{"formula": "InSiO3", "sg": "No. 162", "xc": "r2SCAN+D3(BJ)-ATM", "theoretical band gap [eV]": 2.5}
{"formula": "rock-salt zinc(II) oxide", "case": "uniaxial strain ∥ [001]: +1%", "measured": "unstrained ZnO (P63mc): band gap = 3.2 eV (300 K)", "xc": "r2SCAN50", "theoretical band gap [eV]": 6.6}